Computed values

PET-OMat-S (machine-learned potential) run on CoAu2Ga2 [P3m1] finished: bulk modulus = 104 GPa
mTASK run on ZnMn2SnO6 [R3], ferromagnetic finished: magnetic moment = 0.80 μB/atom
GGA-PBEsol run on Cs2BaTe2 [Ibam] finished: electron effective mass = 0.31 m_e
SevenNet-l3i5 (machine-learned potential) run on Zn4InPbSi2As8 [Amm2], ε_[010] = +1%, uniaxial finished: volume = 24.7 Å³/atom
HSE run on Gd2Sn2O7 [Fd-3m], +3.6% shear strain between [110] and [001] finished: magnetic moment = 1.27 μB/atom
HISS run on Ir3PtNi2 [P3m1] finished: computed band gap = 0.00 eV
optB86b-vdW run on C11H12FIN4O3 [P1] finished: hole mass (harmonic mean over directions) = 2.459 m_e
PET-MAD-S 1.6 (machine-learned potential) run on Ga6PAs2Sb3 [P1] finished: formation energy = -0.31 eV/atom
r2SCAN+D3(BJ)-ATM run on SrIn [Pm-3m] finished: volume = 32.9 Å³/atom
SevenNet-0+D3(BJ) (machine-learned potential) run on C2H14F4O5SeZr [P-1] finished: formation energy = -1.30 eV/atom
WC run on Ti3VSiC2 [Cmcm] (remark: doubtful: it includes the strain energy of another functional's geometry) finished: formation energy = -0.85 eV/atom
PET-OMat-S (machine-learned potential) run on Mg7CdSi4 [P-43m], applied [110]–[001] shear of +2.25% finished: energy relative to the unstrained cell = 1.389 meV/atom, shear stress = 0.903 GPa
DD-PBE0 run on C5FeO5 [C2/c], at a pressure of 1.5 GPa finished: computed band gap = 6.51 eV
r²SCAN run on Mg3IrO6 [R-3], (0001) biaxial strain, ε = -2% finished: volume = 10.6 Å³/atom
MACE-MPA-0 (machine-learned potential) run on Mo8Ni [I4/mmm] (remark: without LO-TO splitting) finished: highest zone-center phonon = 211 cm-1
r²SCAN run on BaBiSe2F [P4/nmm] finished: computed smallest direct gap = 0.911 eV